[DFT (r2SCAN)] Y8NiAg2 [No. 12]: yttrium 4d density of states at the Fermi energy per eV per yttrium atom = 0.82, nickel 3d density of states at the Fermi energy per eV per nickel atom = 0.41, silver 4d density of states at the Fermi energy per eV per silver atom = 0.054
[DFT (r2SCAN)] HfZrCS [No. 164]: mean Bader basin volume V_Bader of Hf = 12.3 Å3, mean Bader basin volume V_Bader of Zr = 12.7 Å3, mean Bader basin volume V_Bader of C = 14.7 Å3, mean Bader basin volume V_Bader of S = 21.1 Å3
[DFT (r2SCAN)] MgNiAl3 [No. 62]: color coordinate L* = 85, a* (CIELAB colour) = 1, CIELAB b* (+ yellow, − blue) = 2, C* (CIELAB color) = 2
[DFT (r2SCAN)] Pt6AuSn [P4/mmm]: Fermi-level DOS including spin-orbit effects = 0.96 per eV per atom